First-principles data

LAK on r2SCAN geometries run on low-density a-InGaZnO4 (ρ = 4.75 g/cm³), Ga atom (neighbours O at 1.86, 1.86 and 1.89 Å; H at 1.57 Å; nearest metal In at 2.97 Å; 1.57 Å from the defect) at an O vacancy holding one H (charge +1; as H on metal; the missing O was bonded to 2 In and 1 Ga; nearest metals Ga at 1.7 Å, In at 2.1 Å, Zn at 3.3 Å, In at 3.4 Å and In at 3.6 Å) (remark: such values missed their lab check; a learned potential made the glass; includes a lasting rearrangement of the glass) finished: quadrupole coupling C_Q of ⁷¹Ga = -17.5 MHz, field-gradient asymmetry η = 0.34